Relaxed structures from a DFT study of interstitial H near the interface of amorphous Al2O3 on amorphous Si3N4

They can include metastable forms and reference structures, such as a clean host or a free molecule. Learned potentials proposed many of the starting structures, and made any amorphous part.

A periodic cell (Al52HN72O78Si54, charge -1), relaxed in r2SCAN:
257
Lattice="11 0 0 0 11 0 0 0 22.616" pbc="T T T"
Si 0.843 6.16 0.148
Si 5.825 1.136 0.176
O 0.082 4.69 0.171
N 10.768 1.903 0.425
N 4.481 4.827 0.385
O 0.047 7.531 0.491
N 0.119 10.206 0.455
Si 6.007 4.162 0.713
Si 10.125 8.858 0.731
Al 1.996 9.841 0.748
N 2.278 3.182 0.815
O 8.582 3.884 0.795
O 8.655 0.543 1.138
Si 3.175 1.701 1.087
Al 9.06 2.263 1.321
N 2.117 5.975 1.262
N 1.997 0.552 1.351
Si 3.112 4.579 1.355
N 6.89 9.182 1.375
Si 0.347 0.6 1.528
Si 3.187 7.293 1.487
N 8.809 6.115 1.649
N 6.122 0.658 1.795
Si 7.509 10.713 1.993
N 2.422 8.666 2.104
N 4.791 6.945 2.183
N 6.489 4.53 2.327
N 9.508 8.984 2.285
Si 8.297 4.561 2.399
Si 5.875 8.366 2.512
N 4.035 1.872 2.567
Si 8.656 7.48 2.642
Si 4.943 0.432 3.031
N 9.003 3.043 2.961
N 3.683 4.486 3.031
Si 5.188 5.365 3.138
N 4.809 9.598 3.093
N 10.926 0.318 3.159
N 7.08 7.493 3.35
Si 3.165 9.342 3.487
Si 9.696 10.127 3.601
N 8.09 10.784 3.647
Si 3.368 2.933 3.754
N 2.819 10.977 3.934
N 1.675 2.526 4.009
Si 1.313 0.863 4.095
N 9.453 7.205 4.083
N 0.396 4.97 4.208
N 8.466 4.966 4.547
N 5.628 0.72 4.557
Si 8.867 3.173 4.622
Si 10.121 5.809 4.735
Si 7.301 6.394 4.687
N 5.722 5.633 4.766
Si 7.237 0.452 4.991
Si 0.714 3.595 5.039
N 2.744 8.817 5.129
N 10.033 9.518 5.179
N 7.688 2.183 5.374
N 4.038 2.782 5.371
N 10.258 2.841 5.639
Si 9.324 7.984 5.61
Si 2.702 10.513 5.62
N 1.153 0.272 5.724
Si 4.904 1.381 5.916
N 7.622 7.474 5.993
N 10.257 6.717 6.244
Si 5.218 5.533 6.396
N 7.209 10.322 6.356
Si 10.869 10.432 6.378
Si 2.948 7.833 6.479
N 3.816 0.281 6.637
N 1.53 3.724 6.559
Si 3.194 3.445 6.718
N 4.635 7.252 6.693
Si 7.172 2.893 6.862
N 9.741 0.508 7.099
N 3.81 4.964 7.059
Si 7.181 8.667 7.074
N 6.027 1.64 7.227
N 1.855 6.727 7.238
Si 10.04 2.171 7.252
N 6.285 4.379 7.27
Si 0.176 6.511 7.585
N 0.45 9.425 7.627
Si 8.356 10.697 7.571
N 8.775 8.998 7.693
N 3.188 8.982 7.84
N 8.607 2.853 7.889
Si 3.527 0.838 8.233
N 3.504 2.53 8.152
Si 0.884 3.928 8.165
Si 2.944 5.834 8.248
Si 4.563 8.002 8.22
N 0.258 2.39 8.533
N 10.693 5.074 8.478
N 6.18 8.439 8.553
Si 10.162 8.857 8.621
Si 1.827 9.653 8.631
N 2.045 0.323 8.826
Si 6.252 1.117 8.86
Si 6.034 4.074 9.045
N 10.709 7.378 8.986
N 7.607 0.054 9.077
N 2.157 4.607 9.097
N 4.759 0.47 9.39
N 3.832 6.891 9.38
Si 8.272 3.236 9.529
N 6.676 2.555 9.621
Si 3.266 3.432 9.616
N 7.511 4.814 9.579
Si 1.193 1.529 9.709
N 4.664 4.323 10.004
Si 10.577 6.041 9.955
N 9.924 9.799 9.971
Si 6.196 8.449 10.286
N 1.615 9.153 10.266
Si 8.394 10.327 10.444
N 2.345 2.442 10.648
Al 3.074 8.132 10.682
O 6.297 6.761 10.823
N 9.339 3.066 10.86
Si 7.671 5.763 10.88
O 9.204 6.248 10.905
N 4.709 9.105 10.86
N 0.287 0.822 11.004
Al 4.556 5.832 11.017
Si 0.307 10.032 10.96
Si 4.587 10.845 10.956
O 0.706 5.907 11.071
N 7.48 9.051 11.194
Si 9.854 1.593 11.588
N 8.678 0.413 11.699
O 3.414 6.927 11.933
O 3.261 0.088 11.954
N 5.683 0.453 12.118
Al 2.663 1.753 12.32
O 7.662 4.974 12.397
O 10.985 9.525 12.415
Al 9.213 3.989 12.469
O 4.952 5.19 12.728
Al 0.939 5.8 12.764
Al 7.349 0.313 12.892
O 4.004 2.784 13.017
Al 7.287 8.473 12.967
O 9.841 2.313 13.203
O 1.992 4.442 13.311
O 10.561 4.714 13.273
Al 5.364 1.797 13.415
O 6.133 7.261 13.447
Al 4.719 10.275 13.4
Al 4.278 7.293 13.455
O 1.444 1.702 13.708
Al 6.473 5.501 13.727
O 1.165 7.19 13.705
Al 9.911 9.742 13.685
O 8.866 8.281 13.777
O 7.097 1.793 13.908
Al 0.648 3.365 13.909
Al 3.697 4.408 13.881
O 3.916 8.892 13.946
O 6.601 9.859 13.88
O 8.726 10.911 14.264
O 4.456 0.645 14.469
O 3.806 6.167 14.727
Al 8.809 1.703 14.851
O 7.9 5.939 14.925
O 0.257 9.89 14.853
Al 0.986 0.546 15.049
O 5.926 4.232 14.974
Al 0.853 8.23 14.977
O 8.762 3.428 15.438
Al 8.81 7.396 15.36
O 3.374 3.638 15.553
Al 7.46 10.268 15.552
O 10.49 1.246 15.71
O 0.581 3.543 15.679
O 10.52 7.426 15.92
Al 7.429 4.551 16.031
O 2.318 0.125 16.108
Al 4.227 0.276 16.189
Al 3.057 6.786 16.161
O 2.142 8.3 16.168
O 8.092 8.756 16.299
O 8.151 0.884 16.446
Al 4.937 3.442 16.407
O 6.007 10.749 16.368
O 1.754 5.676 16.548
Al 10.075 3.619 16.608
Al 2.021 3.927 16.666
O 4.793 1.766 16.936
O 6.709 3.23 17.196
O 6.697 5.751 17.188
Al 0.197 6.331 17.151
Al 6.568 1.331 17.273
O 9.838 5.233 17.255
Al 2.325 9.707 17.261
Al 9.89 0.837 17.367
O 4.091 6.962 17.538
O 3.978 10.109 17.578
O 9.61 2.533 17.922
O 4.41 4.238 17.906
Al 5.827 7.054 17.922
O 9.519 10.209 18.077
O 6.358 8.663 18.219
Al 8.189 8.954 18.2
O 1.566 3.394 18.294
O 0.446 0.803 18.379
Al 6.216 4.561 18.579
O 1.35 9.281 18.619
Al 5.381 10.099 18.652
O 6.66 0.377 18.817
O 0.818 6.463 18.783
O 8.985 7.473 18.783
O 7.914 4.556 19.143
Al 3.781 6.229 19.212
Al 9.177 5.799 19.323
Al 10.957 10.274 19.29
Al 1.453 1.909 19.421
Al 9.124 3.254 19.438
Al 3.936 3.375 19.448
O 5.535 6.127 19.422
O 3.248 1.766 19.682
O 10.347 4.496 19.726
O 5.643 3.459 19.925
Al 1.116 4.841 19.901
O 2.972 4.835 19.911
Al 1.299 7.811 19.862
O 3.127 7.68 19.968
O 7.931 9.402 20.109
O 8.082 2.061 20.199
O 4.507 10.13 20.184
Al 7.881 0.262 20.262
O 10.854 8.761 20.396
O 9.745 0.209 20.485
Al 9.197 8.161 20.603
O 1.363 0.533 20.717
O 1.064 3.148 20.899
Al 3.291 0.321 20.956
Al 7.032 3.269 20.984
O 9.038 6.434 21.056
O 1.147 6.302 21.161
Al 4.057 8.655 21.184
H 8.444 4.09 21.258
O 5.804 8.063 21.639
Al 10.897 0.48 21.717
O 6.757 0.06 21.774
O 2.792 9.728 21.841
Al 7.053 9.235 22.159
O 8.865 8.766 22.288
N 4.157 1.103 22.428
O 6.735 5.435 22.367
Al 8.574 5.446 22.5
O 3.701 7.481 22.546
N 6.435 2.7 22.581
Si 0.82 3.232 22.553
Al 5.261 6.513 22.557

A periodic cell (Al52HN72O78Si54, charge -1), relaxed in r2SCAN:
257
Lattice="11 0 0 0 11 0 0 0 22.616" pbc="T T T"
Si 0.878 6.193 0.135
Si 5.848 1.121 0.17
O 0.093 4.725 0.171
N 4.564 4.856 0.256
N 10.761 1.92 0.437
N 0.12 10.215 0.448
O 0.058 7.542 0.501
N 2.315 3.199 0.749
Si 6.054 4.155 0.678
Si 10.126 8.869 0.724
Al 2.001 9.848 0.739
O 8.606 3.89 0.805
O 8.654 0.518 1.135
Si 3.189 1.701 1.065
N 2.209 6.001 1.158
N 1.994 0.57 1.322
Al 9.02 2.246 1.316
Si 3.188 4.595 1.254
Si 3.323 7.286 1.422
N 6.876 9.135 1.378
Si 0.346 0.611 1.524
N 8.81 6.127 1.618
N 6.127 0.626 1.786
N 2.502 8.658 2.026
Si 7.509 10.676 1.991
N 6.499 4.596 2.275
N 9.487 9.005 2.269
Si 8.298 4.575 2.396
N 4.72 6.965 2.393
N 4.041 1.849 2.55
Si 5.869 8.323 2.541
Si 8.668 7.479 2.631
N 3.718 4.455 2.943
Si 4.951 0.413 3.025
N 8.971 3.034 2.957
Si 5.177 5.395 3.13
N 4.841 9.595 3.121
N 10.93 0.316 3.153
N 7.108 7.47 3.364
Si 3.193 9.303 3.459
Si 9.695 10.133 3.597
N 8.088 10.78 3.648
Si 3.376 2.929 3.718
N 2.818 10.945 3.908
N 1.685 2.511 3.995
N 9.543 7.215 4.033
Si 1.325 0.846 4.082
N 0.411 4.943 4.178
N 5.632 0.734 4.55
N 8.481 4.98 4.516
Si 8.865 3.172 4.617
Si 10.152 5.806 4.703
Si 7.287 6.37 4.697
N 5.734 5.584 4.775
Si 7.236 0.452 4.992
Si 0.72 3.577 5.027
N 2.748 8.795 5.113
N 10.033 9.52 5.177
N 7.688 2.189 5.382
N 4.036 2.792 5.353
N 10.257 2.84 5.634
Si 9.356 7.965 5.561
Si 2.709 10.493 5.597
N 1.16 0.258 5.712
Si 4.9 1.388 5.904
N 7.655 7.466 5.982
N 10.276 6.703 6.223
Si 5.218 5.519 6.402
N 7.212 10.319 6.358
Si 10.872 10.43 6.377
Si 2.953 7.823 6.47
N 3.812 0.282 6.62
N 1.528 3.719 6.552
Si 3.191 3.442 6.708
N 4.641 7.241 6.691
Si 7.17 2.892 6.871
N 9.743 0.506 7.1
N 3.807 4.958 7.063
Si 7.203 8.659 7.068
N 6.022 1.64 7.226
N 1.857 6.725 7.243
Si 10.039 2.17 7.251
N 6.288 4.381 7.287
Si 0.175 6.509 7.58
N 0.45 9.422 7.629
Si 8.355 10.697 7.577
N 8.769 9.006 7.72
N 3.192 8.977 7.833
N 8.608 2.855 7.895
N 3.5 2.527 8.146
Si 3.525 0.834 8.22
Si 0.886 3.925 8.16
Si 4.569 7.996 8.215
Si 2.945 5.832 8.252
N 0.259 2.388 8.533
N 10.695 5.072 8.478
N 6.186 8.431 8.55
Si 10.162 8.86 8.627
Si 1.831 9.648 8.629
N 2.046 0.319 8.826
Si 6.25 1.118 8.858
N 10.699 7.374 8.983
N 7.61 0.064 9.085
Si 6.033 4.075 9.059
N 2.156 4.604 9.097
N 4.755 0.47 9.384
N 3.836 6.89 9.384
Si 8.27 3.235 9.535
N 6.674 2.555 9.623
Si 3.266 3.429 9.614
N 7.506 4.812 9.606
Si 1.195 1.528 9.709
N 4.662 4.32 10.019
Si 10.581 6.038 9.956
N 9.932 9.803 9.981
Si 6.199 8.452 10.284
N 1.62 9.151 10.27
Si 8.399 10.332 10.45
N 2.348 2.44 10.649
Al 3.082 8.13 10.684
O 6.296 6.764 10.84
N 9.337 3.068 10.868
Si 7.67 5.768 10.903
O 9.212 6.231 10.921
N 4.713 9.112 10.864
N 0.292 0.828 11.014
Al 4.563 5.828 11.035
Si 0.313 10.034 10.969
Si 4.586 10.854 10.953
O 0.71 5.913 11.076
N 7.483 9.053 11.197
Si 9.858 1.599 11.599
N 8.684 0.413 11.712
O 3.425 6.929 11.944
O 3.264 0.095 11.965
N 5.682 0.469 12.115
Al 2.649 1.759 12.329
O 7.662 5 12.437
O 10.989 9.537 12.429
Al 9.209 4.008 12.466
O 4.956 5.186 12.763
Al 0.928 5.817 12.774
Al 7.347 0.333 12.898
O 3.986 2.795 13.041
Al 7.283 8.489 12.973
O 9.838 2.335 13.218
O 1.973 4.456 13.337
O 10.546 4.739 13.283
Al 5.353 1.805 13.412
Al 4.708 10.289 13.393
Al 4.275 7.309 13.471
O 6.131 7.275 13.462
O 1.43 1.721 13.725
O 1.163 7.208 13.711
Al 9.909 9.762 13.695
Al 6.467 5.52 13.776
O 8.859 8.3 13.798
O 7.087 1.819 13.912
Al 0.617 3.379 13.923
Al 3.677 4.422 13.899
O 6.601 9.879 13.882
O 3.909 8.908 13.951
O 8.724 10.936 14.279
O 4.455 0.653 14.47
O 3.808 6.187 14.75
Al 8.797 1.733 14.87
O 0.256 9.906 14.868
O 7.856 5.988 15.021
Al 0.863 8.245 14.989
Al 0.972 0.566 15.067
O 5.927 4.281 15.063
Al 8.806 7.436 15.392
O 8.738 3.452 15.486
O 3.367 3.664 15.586
Al 7.458 10.289 15.557
O 10.478 1.275 15.732
O 0.538 3.571 15.695
O 10.522 7.448 15.933
O 2.316 0.148 16.113
Al 7.426 4.591 16.114
Al 4.231 0.286 16.188
Al 3.068 6.792 16.195
O 2.158 8.308 16.185
O 8.086 8.791 16.323
Al 4.924 3.464 16.444
O 6.003 10.753 16.376
O 8.142 0.911 16.458
O 1.742 5.687 16.537
Al 10.049 3.633 16.664
Al 1.986 3.937 16.662
O 4.803 1.78 16.933
Al 0.185 6.344 17.159
Al 6.568 1.332 17.294
O 6.719 3.236 17.263
O 9.782 5.272 17.27
Al 2.318 9.733 17.262
Al 9.88 0.87 17.39
O 6.704 5.74 17.395
O 4.104 6.904 17.599
O 3.975 10.111 17.569
O 9.596 2.559 17.994
O 4.434 4.24 17.978
Al 5.807 7.028 18.124
O 9.539 10.228 18.062
Al 8.192 8.983 18.214
O 1.56 3.41 18.291
O 6.345 8.643 18.269
O 0.452 0.828 18.374
Al 6.219 4.445 18.638
O 1.349 9.313 18.622
Al 5.375 10.099 18.645
O 6.653 0.357 18.81
O 0.897 6.493 18.757
O 8.976 7.473 18.776
Al 3.65 6.221 19.224
Al 9.142 5.797 19.304
Al 10.953 10.306 19.289
Al 1.442 1.923 19.422
O 7.862 4.532 19.35
Al 3.933 3.37 19.516
Al 9.17 3.236 19.587
O 10.366 4.553 19.643
O 3.231 1.773 19.689
O 5.388 6.138 19.701
Al 1.094 4.86 19.899
Al 1.292 7.853 19.86
O 5.622 3.443 20.013
O 2.933 4.811 19.964
O 3.108 7.708 19.982
O 7.996 9.434 20.062
O 8.003 2.055 20.183
O 4.495 10.153 20.17
Al 7.867 0.275 20.268
O 10.85 8.787 20.39
O 9.752 0.269 20.475
Al 9.205 8.167 20.592
O 1.365 0.537 20.719
O 0.994 3.153 20.887
Al 3.284 0.325 20.956
Al 7.102 3.373 21.026
O 9.07 6.432 21.044
O 1.127 6.334 21.139
Al 4.093 8.683 21.173
H 8.811 3.864 21.29
O 5.922 8.06 21.432
Al 10.899 0.499 21.72
O 6.761 0.021 21.775
Al 5.342 6.317 21.839
O 2.803 9.712 21.838
O 6.856 5.212 22.087
Al 7.058 9.208 22.176
O 8.87 8.767 22.275
N 4.177 1.106 22.411
Al 8.713 5.415 22.491
O 3.935 7.449 22.499
N 6.506 2.666 22.601
Si 0.812 3.245 22.555

A periodic cell (Al52HN72O78Si54, charge +1), relaxed in r2SCAN:
257
Lattice="11 0 0 0 11 0 0 0 22.616" pbc="T T T"
Si 0.894 6.215 0.114
Si 5.834 1.128 0.234
N 6.619 2.66 0.213
O 0.122 4.76 0.237
N 4.552 4.827 0.245
N 10.739 1.936 0.416
O 0.052 7.541 0.505
N 0.123 10.257 0.456
Si 10.169 8.897 0.737
N 2.294 3.24 0.771
Si 6.013 4.168 0.765
Al 1.984 9.917 0.775
Al 8.81 2.359 0.961
O 8.597 0.556 1.096
Si 3.178 1.757 1.075
N 2.282 6.082 1.06
N 1.976 0.632 1.337
Si 3.168 4.628 1.254
Si 3.386 7.349 1.36
N 6.906 9.146 1.404
Si 0.309 0.678 1.526
N 8.791 6.03 1.655
N 6.059 0.574 1.817
N 2.548 8.693 1.987
Si 7.497 10.724 2.016
N 6.441 4.65 2.335
N 9.516 8.989 2.271
N 4.736 6.992 2.355
N 4.055 1.901 2.54
Si 8.691 7.473 2.63
Si 5.889 8.34 2.551
N 8.844 3.155 2.675
Si 8.16 4.735 2.663
N 3.673 4.508 2.949
Si 4.874 0.401 3.066
N 10.935 0.323 3.154
Si 5.109 5.454 3.163
N 4.863 9.568 3.166
N 7.124 7.462 3.35
Si 3.215 9.277 3.467
Si 9.71 10.133 3.599
N 8.104 10.794 3.645
Si 3.376 2.957 3.713
N 2.884 10.952 3.888
N 1.697 2.509 3.968
N 9.544 7.211 4.037
Si 1.353 0.841 4.06
N 0.392 4.928 4.115
Si 8.87 3.102 4.437
N 8.435 4.974 4.44
N 5.62 0.74 4.548
Si 10.184 5.819 4.693
Si 7.236 6.42 4.721
N 5.692 5.64 4.782
Si 7.221 0.448 4.982
Si 0.72 3.57 4.979
N 2.743 8.789 5.105
N 10.051 9.503 5.165
N 7.687 2.203 5.289
N 4.031 2.812 5.342
N 10.245 2.795 5.49
Si 9.355 7.965 5.581
Si 2.743 10.49 5.596
N 1.187 0.234 5.679
Si 4.904 1.412 5.901
N 7.65 7.471 5.991
N 10.264 6.671 6.22
N 7.211 10.313 6.34
Si 5.196 5.533 6.418
Si 10.892 10.421 6.36
N 1.497 3.726 6.52
Si 2.944 7.825 6.476
N 3.832 0.289 6.615
Si 3.17 3.449 6.695
N 4.633 7.247 6.7
Si 7.19 2.922 6.804
N 9.746 0.509 7.04
N 3.784 4.963 7.058
Si 7.193 8.667 7.081
N 6.059 1.659 7.185
Si 10.043 2.171 7.171
N 1.842 6.731 7.247
N 6.288 4.397 7.255
Si 8.369 10.697 7.545
Si 0.163 6.497 7.589
N 0.449 9.425 7.629
N 8.786 9.002 7.681
N 8.633 2.896 7.817
N 3.189 8.985 7.824
N 3.5 2.527 8.123
Si 0.878 3.919 8.149
Si 3.533 0.835 8.215
Si 4.561 8.001 8.226
Si 2.931 5.836 8.258
N 0.258 2.372 8.478
N 10.692 5.063 8.488
N 6.185 8.43 8.556
Si 10.161 8.86 8.626
Si 1.831 9.648 8.631
N 2.056 0.316 8.819
Si 6.273 1.131 8.827
Si 6.047 4.081 9.036
N 10.667 7.363 8.982
N 7.624 0.062 9.051
N 2.151 4.592 9.084
N 4.777 0.487 9.371
N 3.826 6.889 9.387
Si 8.303 3.263 9.477
N 6.713 2.568 9.578
Si 3.272 3.423 9.599
N 7.516 4.836 9.577
Si 1.19 1.526 9.682
N 4.673 4.311 10.006
Si 10.588 6.031 9.966
N 9.922 9.791 9.984
Si 6.194 8.449 10.292
N 1.613 9.145 10.268
Si 8.392 10.34 10.437
N 2.348 2.435 10.631
Al 3.072 8.117 10.698
N 9.36 3.084 10.821
Si 7.666 5.757 10.905
O 6.296 6.76 10.854
N 4.703 9.111 10.858
Si 4.59 10.856 10.938
N 0.284 0.831 10.986
Al 4.57 5.806 11.048
O 9.227 6.175 10.956
Si 0.309 10.039 10.964
O 0.734 5.928 11.073
N 7.474 9.063 11.204
Si 9.85 1.609 11.564
N 8.662 0.442 11.68
O 3.266 0.089 11.961
O 3.438 6.908 11.954
N 5.675 0.454 12.116
Al 2.64 1.752 12.313
Al 9.224 4.034 12.411
O 7.65 4.985 12.442
O 0.002 9.571 12.439
O 4.958 5.148 12.796
Al 0.937 5.805 12.773
Al 7.344 0.309 12.881
Al 7.27 8.472 12.976
O 3.972 2.763 13.083
O 9.835 2.344 13.188
O 10.546 4.738 13.273
Al 5.349 1.773 13.423
O 1.968 4.435 13.35
Al 4.678 10.268 13.37
O 6.133 7.248 13.487
Al 4.275 7.286 13.488
O 1.419 1.7 13.71
O 1.163 7.188 13.726
Al 9.912 9.727 13.701
Al 6.467 5.49 13.807
O 8.851 8.272 13.8
O 7.082 1.789 13.916
Al 0.593 3.357 13.897
Al 3.664 4.398 13.919
O 6.588 9.859 13.898
O 3.899 8.886 13.954
O 8.722 10.905 14.251
O 4.492 0.605 14.495
Al 8.782 1.707 14.822
O 3.804 6.161 14.77
O 0.24 9.864 14.902
Al 0.972 0.535 15.035
Al 0.858 8.207 15.013
O 7.84 5.965 15.077
O 5.943 4.268 15.155
Al 8.788 7.418 15.386
O 8.73 3.412 15.478
Al 7.428 10.252 15.553
O 10.477 1.26 15.703
O 0.529 3.565 15.68
O 3.372 3.671 15.654
O 10.498 7.388 15.941
O 2.314 0.13 16.095
Al 4.226 0.256 16.201
Al 7.463 4.558 16.163
Al 3.066 6.761 16.212
O 2.167 8.278 16.199
O 8.061 8.753 16.341
O 8.13 0.848 16.422
Al 4.93 3.454 16.491
O 5.995 10.641 16.5
Al 10.044 3.551 16.637
O 1.734 5.671 16.59
Al 1.953 3.917 16.67
O 4.867 1.753 16.901
Al 0.132 6.264 17.142
Al 9.89 0.795 17.34
Al 6.6 1.293 17.299
O 9.745 5.167 17.334
Al 2.282 9.723 17.251
O 6.824 3.165 17.351
O 6.787 5.651 17.556
O 4.125 6.812 17.625
O 3.925 10.121 17.62
O 9.571 2.469 17.96
O 4.556 4.163 18.095
O 9.537 10.187 18.059
Al 5.817 6.944 18.165
Al 8.204 8.942 18.21
O 0.469 0.798 18.344
O 1.494 3.416 18.306
O 6.34 8.571 18.371
O 1.288 9.255 18.581
Al 5.394 10.097 18.598
Al 6.331 4.276 18.719
O 0.728 6.413 18.777
O 8.943 7.432 18.825
O 6.674 0.378 18.858
Al 3.634 6.198 19.255
Al 10.953 10.294 19.281
Al 1.463 1.907 19.4
Al 9.198 5.751 19.353
Al 9.197 3.13 19.52
Al 4.012 3.363 19.648
O 7.911 4.463 19.595
O 3.264 1.777 19.682
O 10.334 4.438 19.764
Al 1.185 7.795 19.803
Al 1.081 4.783 19.902
O 5.328 6.231 19.851
O 2.992 7.685 19.941
O 2.932 4.785 19.972
O 8.002 9.436 20.086
O 5.692 3.444 20.196
O 4.517 10.094 20.183
Al 7.883 0.291 20.289
O 8.085 2.08 20.353
O 10.843 8.791 20.404
O 9.774 0.265 20.457
H 6.56 8.02 20.499
Al 9.218 8.165 20.61
O 1.384 0.542 20.689
O 1.044 3.143 20.916
Al 3.303 0.366 20.959
O 1.1 6.312 21.115
O 9.107 6.435 21.08
Al 3.862 8.708 21.092
Al 7.225 3.413 21.227
O 6.276 7.967 21.425
Al 10.924 0.525 21.706
O 6.754 0.054 21.793
Al 5.362 6.239 21.807
O 2.745 9.769 21.852
O 6.868 5.22 22.191
O 8.813 3.711 22.266
O 8.919 8.792 22.288
Al 7.181 9.313 22.259
N 4.185 1.187 22.399
O 4.133 7.544 22.432
Al 8.767 5.463 22.524
Si 0.791 3.264 22.571
